At the DFT-PBE level, NaMnO2 [P21/c] shows an E_f of -1.7 eV per atom.

According to r2SCAN+rVV10, Ti3Fe4P8 [P-3m1] has an E_f of -0.6 eV per atom.